Computed values

Within r²SCAN molecular dynamics, one impact of a neutral 25 eV Ar atom on hydroxylated monoclinic HfO2(-111), with 2.3 terminal OH and 2.3 bridging OH per nm², after 4.6 exchanges per nm² of OH for F (incident along the normal, aimed at a point 0.1 Å from the highest Hf atom, on a line that passes 1.88 Å from F 0.6 Å above the top and 0.10 Å from Hf 0.4 Å below the top, slab at 0 K) (remark: not checked against measurements; one trajectory, not a mean) is found to have an Ar reflection angle (from the surface normal) of 8 ° and a deflection angle of the reflected Ar from its incoming direction of 172 °.